DFT results

We ran r2SCAN on Mg4La2AuAg(1 1 0) surface [Amm2] (8.0 Å thick film) and found that its mean nearest-neighbor separation is 2.840 Å, its z_max − z_min of the slab's atomic positions is 7.304 Å and its shortest interatomic distance is 2.698 Å.

When ZrInSeS [R3m] is calculated with HSE06, the DOS near EF (about ±0.4 eV) is 0.384 states/eV per atom.